DFT results

| Compound | Case | Functional | Remark | Result |
|---|---|---|---|---|
| amorphous SiO2 with 4.1 OH/nm² | reaction O-[C4H12NSi]* + MoOCl4 → O-MoCl4(O[C4H12NSi])* at a full inhibitor layer of bis(dimethylamino)dimethylsilane (bound by SiMe2(NMe2)2 + H* → SiC4H12N* + C2H7N; 2.1 per nm²), A = 1.45 nm² per cell | rev-vdW-DF2//r2SCAN+rVV10 | not checked against measurements; its electronic state is in doubt; one patch of a glass that a learned potential made; the slab has a lower form | transition-state energy (relative to the separated reactants) 1.50 eV |
| clean Ru(0001) surface | reaction HfCl4 → HfCl3* + Cl* at a full inhibitor layer of butanoic acid (bound by nPrCOOH → C4H7O2* + ½ H2; 6.3 per nm²), A = 1.57 nm² per cell | r2SCAN+rVV10 | not checked against measurements; from a constrained structure, not a true saddle; the inhibitors move aside, over an unknown barrier | transition-state energy (relative to the separated reactants) 2.57 eV; activation barrier (from the adsorbed state) 2.92 eV; shift of the transition-state energy by the inhibitor (inhibited less uninhibited surface, each at its best site) 5.39 eV |